Calculated properties

| Crystal | Space group | System | Method | Remark | Result |
|---|---|---|---|---|---|
| BiPd | P6$_{3}$/mmc, No. 194 | - | HSE06 | not checked against measurements | ballistic conductance per area (across the (0001) plane) 0.695 ×10¹⁵ S/m²; ballistic conductance per area (across the (10-10) plane) 0.743 ×10¹⁵ S/m²; ballistic conductance per area (across the (11-20) plane) 0.772 ×10¹⁵ S/m²; ballistic conductance per area (across the (10-11) plane) 0.724 ×10¹⁵ S/m²; ballistic conductance per area (mean over all planes) 0.721 ×10¹⁵ S/m² |
| InPd$_{2}$Lu$_{2}$ | P4/mbm, No. 127 | r2SCAN structure | LAK | - | ballistic conductance per area (across the (001) plane) 0.384 ×10¹⁵ S/m²; ballistic conductance per area (across the (100) plane) 0.297 ×10¹⁵ S/m²; ballistic conductance per area (across the (110) plane) 0.278 ×10¹⁵ S/m²; ballistic conductance per area (across the (101) plane) 0.400 ×10¹⁵ S/m²; ballistic conductance per area (across the (111) plane) 0.391 ×10¹⁵ S/m² |
| Sn$_{6}$Zn$_{3}$Ca$_{2}$ | Cmcm, No. 63 | r2SCAN structure, axes c < a < b | r2SCAN | - | ballistic conductance per area (across the (111) plane) 0.254 ×10¹⁵ S/m² |
| Pd$_{2}$SrSi$_{2}$ | I4/mmm, No. 139 | r2SCAN structure | LAK | - | ballistic conductance per area (across the (001) plane) 0.631 ×10¹⁵ S/m²; ballistic conductance per area (across the (100) plane) 0.687 ×10¹⁵ S/m²; ballistic conductance per area (across the (110) plane) 0.663 ×10¹⁵ S/m²; ballistic conductance per area (across the (101) plane) 0.691 ×10¹⁵ S/m²; ballistic conductance per area (across the (111) plane) 0.678 ×10¹⁵ S/m² |
| Ca2Pt2Cd | Immm | r2SCAN structure, axes a < b < c | PBEsol | - | ballistic conductance per area (across the (111) plane) 0.556 ×10¹⁵ S/m² |
| BeTa$_{2}$ | I4/mcm, No. 140 | - | r2SCAN + SOC | not checked against measurements | ballistic conductance per area (across the (001) plane) 0.693 ×10¹⁵ S/m²; ballistic conductance per area (across the (100) plane) 0.537 ×10¹⁵ S/m²; ballistic conductance per area (across the (110) plane) 0.554 ×10¹⁵ S/m²; ballistic conductance per area (across the (101) plane) 0.663 ×10¹⁵ S/m²; ballistic conductance per area (across the (111) plane) 0.643 ×10¹⁵ S/m²; ballistic conductance per area (mean over all planes) 0.614 ×10¹⁵ S/m² |
| Cd$_{11}$Ba | I4$_{1}$/amd, No. 141 | r2SCAN structure | r2SCAN + SOC | - | ballistic conductance per area (across the (001) plane) 0.215 ×10¹⁵ S/m²; ballistic conductance per area (across the (100) plane) 0.257 ×10¹⁵ S/m²; ballistic conductance per area (across the (110) plane) 0.251 ×10¹⁵ S/m²; ballistic conductance per area (across the (101) plane) 0.236 ×10¹⁵ S/m²; ballistic conductance per area (across the (111) plane) 0.246 ×10¹⁵ S/m² |
| cubic Laves phase LaAl$_{2}$ | Fd$\bar{3}$m, No. 227 | - | TASK | not checked against measurements | ballistic conductance per area (across the (001) plane) 0.419 ×10¹⁵ S/m²; ballistic conductance per area (across the (110) plane) 0.419 ×10¹⁵ S/m²; ballistic conductance per area (across the (111) plane) 0.421 ×10¹⁵ S/m²; ballistic conductance per area (mean over all planes) 0.421 ×10¹⁵ S/m² |
| RhNb | Pmma, No. 51 | r2SCAN structure, axes b < c < a | r2SCAN | - | ballistic conductance per area (across the (111) plane) 1.03 ×10¹⁵ S/m² |
| Nb5Te4 | I4/m | r2SCAN structure | HSE06 | - | ballistic conductance per area (across the (001) plane) 0.398 ×10¹⁵ S/m²; ballistic conductance per area (across the (100) plane) 0.269 ×10¹⁵ S/m²; ballistic conductance per area (across the (110) plane) 0.271 ×10¹⁵ S/m²; ballistic conductance per area (across the (101) plane) 0.385 ×10¹⁵ S/m²; ballistic conductance per area (across the (111) plane) 0.375 ×10¹⁵ S/m² |
| WY$_{3}$B$_{7}$ | Cmcm, No. 63 | r2SCAN structure, axes a < c < b | r2SCAN | - | ballistic conductance per area (across the (111) plane) 0.126 ×10¹⁵ S/m² |
| ZrHg3 | Pm-3m | r2SCAN structure | r2SCAN + SOC | the lattice has imaginary phonons at 295 K in one or more functionals | ballistic conductance per area (across the (001) plane) 0.528 ×10¹⁵ S/m²; ballistic conductance per area (across the (110) plane) 0.549 ×10¹⁵ S/m²; ballistic conductance per area (across the (111) plane) 0.557 ×10¹⁵ S/m² |
| Mo2Ni6P3 | Pmmn | r2SCAN structure, axes a < c < b | r2SCAN | - | ballistic conductance per area (across the (001) plane) 0.320 ×10¹⁵ S/m²; ballistic conductance per area (across the (100) plane) 0.402 ×10¹⁵ S/m²; ballistic conductance per area (across the (010) plane) 0.287 ×10¹⁵ S/m²; ballistic conductance per area (across the (110) plane) 0.396 ×10¹⁵ S/m²; ballistic conductance per area (across the (101) plane) 0.387 ×10¹⁵ S/m²; ballistic conductance per area (across the (011) plane) 0.319 ×10¹⁵ S/m² |
| MoP$_{2}$ | Cmc2$_{1}$, No. 36 | r2SCAN structure, axes a < c < b | r2SCAN | - | ballistic conductance per area (across the (111) plane) 0.166 ×10¹⁵ S/m² |
| Heusler SnNi$_{2}$Li | - | - | r2SCAN | not checked against measurements; the lattice has imaginary phonons at 295 K in one or more functionals | ballistic conductance per area (across the (001) plane) 1.00 ×10¹⁵ S/m²; ballistic conductance per area (across the (110) plane) 1.02 ×10¹⁵ S/m²; ballistic conductance per area (across the (111) plane) 1.05 ×10¹⁵ S/m²; ballistic conductance per area (mean over all planes) 1.02 ×10¹⁵ S/m² |
| δ-Ga | - | r2SCAN structure | HSE06 | - | ballistic conductance per area (across the (0001) plane) 0.729 ×10¹⁵ S/m²; ballistic conductance per area (across the (10-10) plane) 0.673 ×10¹⁵ S/m²; ballistic conductance per area (across the (11-20) plane) 0.667 ×10¹⁵ S/m²; ballistic conductance per area (across the (10-11) plane) 0.666 ×10¹⁵ S/m² |